Computed values

crystal  symmetry  functional  remark  energy of mixing ΔE_mix (reference states: Ga6PAs5 and In6PAs5, both in space group Cm) [meV atom⁻¹]
monoclinic In5GaPAs5  Cm  HSE06 hybrid DFT  doubtful: it includes the strain energy of another functional's geometry  8.377